* Fe5Co2Ni5 (C2/m, #12): GGA-PBEsol density of states within about 0.4 eV of the Fermi level 0.990 states/eV per atom, spin polarisation near the Fermi level -44.56 %, largest spin moment on one atom 2.620 μB
* C54 TiSi2 (Fddd), Re substituting for Si, 1 in 24: HSE density of states within about 0.4 eV of the Fermi level 0.300 states/eV per atom
* SrCuSi3 (I4mm, #107): r²SCAN lattice constant a 4.263 Å, lattice constant c 9.855 Å
* ScRuNiSi2 (I-4m2, #119): r2SCAN+rVV10 density of states within about 0.4 eV of the Fermi level 0.430 states/eV per atom
* Cu3BiS4 (I-42m, #121), Co-on-Cu substitution (Co(Cu)) (site 1 of 2), 16.7% Co-doped: HSE03 density of states within about 0.4 eV of the Fermi level 0.352 states/eV per atom
* CrNi3 (P63/mmc, #194), neutral antisite Ni on the Cr sublattice (Ni(Cr)), cell size N_atoms = 24: PBEsol+DMFT largest lasting moment of a d shell in the paramagnet 2.401 μB, largest instantaneous moment of a d shell 3.034 μB
* La8CuSn2 (P-1), (010) surface, 6.4 Å film: HSE03 theoretical band gap 0.00 eV
* Ti15Te10Br2 (P-1, #2), distant dopant pair: r2SCAN+SOC (remark: doubtful: it includes the strain energy of another functional's geometry) interaction energy of the pair (negative for attraction) -0.007 eV
* CoNi (Pnma), (001) surface, 9.9 Å film: AM05 (remark: doubtful: it includes the strain energy of another functional's geometry) surface energy 3.20 J/m²
* Ta5Nb2MoC8 (Pm, #6): HISS theoretical band gap 0.00 eV
* Rb2MnSe2 (Ibam), Na substituting for Rb, 1 in 12: HSE (remark: not the ground state) theoretical widest gap near the Fermi level 2.422 eV, theoretical gap between filled and empty levels 2.422 eV, net spin moment of the cell 30 μB, largest spin moment on one atom 4.543 μB
* Ti2WAl9 (Fmmm, #69): PET-OMAD-S (machine-learned potential) transverse speed of sound in a polycrystal 4.322 km/s, elastic Debye temperature 573.2 K